{"formula": "AlCoHf", "sg": "P31m", "case": "Zn substituting for Co (Zn_Co) (9-fold site), 1 in every 9 substituted", "xc": "PBEsol", "energy of substitution [eV]": 0.5}
{"formula": "hexagonal-diamond Ge", "case": "Ni at a substitutional site (Ni_Ge), 1 in every 48 substituted", "xc": "PET-OMat-S (machine-learned potential)", "energy of substitution [eV]": 1.2}
{"formula": "Pd5ScSi", "sg": "P4/mmm", "case": "Ni substituting for Si (Ni_Si), 1 in every 4 substituted", "xc": "SevenNet-l3i5 (machine-learned potential)", "energy of substitution [eV]": 3.5}
{"formula": "Mo", "case": "Cd at a substitutional site (Cd_Mo), 1 in every 32 substituted", "xc": "N12", "remark": "doubtful", "energy of substitution [eV]": 1.5}
{"formula": "InTiZr2", "sg": "P4/mmm", "case": "Ta substituting for Zr (Ta_Zr), 1 in every 16 substituted", "xc": "r2SCAN", "energy of substitution [eV]": 0.6}
{"formula": "HfSi2", "sg": "C2/c", "case": "Gd substituting for Hf (Gd_Hf), 1 in every 10 substituted", "xc": "MACE-MPA-0 (machine-learned potential)", "energy of substitution [eV]": 0.6}
{"formula": "Ge4SeSn2Te5", "sg": "P3m1", "case": "Sb substituting for Sn (Sb_Sn) (3-fold site), 1 in every 6 substituted", "xc": "PBEsol", "energy of substitution [eV]": 0.9}
{"formula": "La2RhPt3Si4", "sg": "C222", "case": "Ca substituting for La, 1 in 6", "xc": "HSE06", "energy of substitution [eV]": 1.1}
{"formula": "Al2NSc6", "sg": "Fm-3m", "case": "Pb substituting for Al (Pb_Al), 1 in every 8 substituted", "xc": "LDA", "remark": "doubtful: it includes the strain energy of another functional's geometry", "energy of substitution [eV]": -0.5}
{"formula": "CaMgScIn", "sg": "F-43m", "case": "Cd substituting for Mg, 1 in 8", "xc": "PBEsol", "energy of substitution [eV]": -0.5}
{"formula": "pyrochlore iridate Ir2O7Y2", "case": "Se substituting for O (Se_O) (next to 2 Ir), 1 in every 28 substituted", "xc": "MACE-MPA-0 (machine-learned potential)", "energy of substitution [eV]": 4.0}
{"formula": "Ta4Nb2C3", "sg": "P3m1", "case": "P substituting for C (site 1 of 3), 1 in 12", "xc": "MS-B86bl", "remark": "doubtful: it includes the strain energy of another functional's geometry", "energy of substitution [eV]": 2.1}
{"formula": "PbSn4Te5", "sg": "C2/m", "case": "Sb substituting for Sn (site 2 of 2), 1 in 12", "xc": "PBEsol", "energy of substitution [eV]": 0.9}
{"formula": "In2Al", "sg": "C2/c", "case": "Ge substituting for Al, 1 in 8", "xc": "r2SCAN", "remark": "doubtful", "energy of substitution [eV]": 0.3}
{"formula": "AlGaPdRu", "sg": "Pmmm", "case": "Zn substituting for Ga (Zn_Ga), 1 in every 8 substituted", "xc": "MACE-MPA-0 (machine-learned potential)", "energy of substitution [eV]": 0.3}
{"formula": "Ge6Y5", "sg": "Cmmm", "case": "Sb substituting for Ge (Sb_Ge) (9-fold site), 1 in every 18 substituted", "xc": "LDA", "remark": "doubtful: it includes the strain energy of another functional's geometry", "energy of substitution [eV]": 0.2}
{"formula": "PtCuZn3Sn2", "sg": "P63/mmc", "case": "Bi substituting for Sn, 1 in 12", "xc": "PET-OMat-S (machine-learned potential)", "energy of substitution [eV]": 0.6}
{"formula": "Ag2HgSnS3Se", "sg": "Cm", "case": "Cl substituting for S (site 1 of 2), 1 in 12", "xc": "mBEEF", "remark": "doubtful: it includes the strain energy of another functional's geometry", "energy of substitution [eV]": -0.2}
{"formula": "CsLaTe2", "sg": "R3m", "case": "As substituting for Te (As_Te) (site 1 of 2), 1 in every 14 substituted", "xc": "PET-OMat-S (machine-learned potential)", "energy of substitution [eV]": 1.9}
{"formula": "BiSbAs2", "sg": "R3m", "case": "Sn substituting for Sb, 1 in 7", "xc": "rVV10", "energy of substitution [eV]": -0.2}
{"formula": "Ba2CuO3", "sg": "Immm", "case": "Bi substituting for Cu (Bi_Cu), 1 in every 5 substituted", "xc": "HSE06", "energy of substitution [eV]": -0.3}
{"formula": "CuGaZr", "sg": "Pnma", "case": "Fe substituting for Cu (Fe_Cu), 1 in every 8 substituted", "xc": "PBEsol", "energy of substitution [eV]": 0.1}
{"formula": "In2Ga2AsSb3", "sg": "Pm", "case": "P substituting for Sb (site 3 of 3), 1 in 12", "xc": "r2SCAN", "energy of substitution [eV]": -0.3}
{"formula": "AlNbO6Sr2", "sg": "Fm-3m", "case": "As substituting for Nb (As_Nb), 1 in every 4 substituted", "xc": "r2SCAN", "energy of substitution [eV]": 6.1}
{"formula": "In5Ti2", "sg": "P4/mbm", "case": "Hg substituting for In (Hg_In) (site 1 of 2), 1 in every 20 substituted", "xc": "r2SCAN", "energy of substitution [eV]": 0.3}
{"formula": "AuCu2GeTe4", "sg": "I-42m", "case": "Br substituting for Te, 1 in 16", "xc": "r2SCAN", "energy of substitution [eV]": -0.2}
{"formula": "Hf4SSe", "sg": "P-6m2", "case": "N substituting for S (N_S), 1 in every 4 substituted", "xc": "MACE-MPA-0 (machine-learned potential)", "energy of substitution [eV]": 1.4}
{"formula": "Al8Mo2Ti", "sg": "Cm", "case": "Fe substituting for Mo (Fe_Mo) (next to 12 Al), 1 in every 10 substituted", "xc": "PBEsol", "energy of substitution [eV]": 0.8}
{"formula": "BaSb3", "sg": "C2/m", "case": "Sn substituting for Sb (3-fold site), 1 in 24", "xc": "r²SCAN+SOC", "remark": "doubtful: it includes the strain energy of another functional's geometry", "energy of substitution [eV]": 0.0}
{"formula": "AlO6Y3", "sg": "Cmc2_1", "case": "Cd substituting for Al (Cd_Al), 1 in every 4 substituted", "xc": "r2SCAN", "energy of substitution [eV]": 7.5}
{"formula": "Ag2HPO4", "sg": "P3112", "case": "Li substituting for Ag (5-fold site), 1 in 6", "xc": "PBEsol", "energy of substitution [eV]": -3.4}
{"formula": "D019 Ir3W", "case": "Al substituting for W (Al_W), 1 in every 6 substituted", "xc": "PBEsol", "energy of substitution [eV]": -0.8}